Computed values

When an O atom (bonded to 1 In and 2 Ga; 3.00 Å from the defect) at interstitial H (charge -1; as H on metal; nearest metals In at 1.9 Å, In at 2.0 Å, Zn at 2.2 Å, Ga at 3.2 Å and Zn at 3.3 Å) in amorphous InGaZnO4 of low density (5.53 g/cm³) is calculated with HSE06 on r²SCAN geometries (remark: such values missed their lab check; a learned potential made the glass; usually not the lowest form at this charge; the sign means little, as η is near 1), the ¹⁷O C_Q is 4.91 MHz.

We ran HSE06-D3(BJ)//r²SCAN+rVV10 on the reaction O-H* + Ru(tmm)(CO)3 → O-Ru(CO)3(tmm·H)* (Ru(tmm)(CO)3 = tricarbonyl(trimethylenemethane)ruthenium) at a full inhibitor layer of butanoic acid (bound by nPrCOOH + OH* → C4H7O2* + H2O; 0.7 per nm²) on methylated amorphous SiO2 (a model of SiOCH), with 2.8 Si-CH3 and 1.4 OH per nm² (1.45 nm² cell) (remark: not checked against measurements; one patch of a glass that a learned potential made; the slab may have a lower form) and found that its apparent activation energy relative to the separated reactants is 2.13 eV, its activation barrier from the adsorbed state is 2.77 eV, its ΔE$_{TS}$, inhibited minus uninhibited surface, each at its best site is 1.70 eV and its reaction energy from the separated reactants to the adsorbed products is 1.17 eV.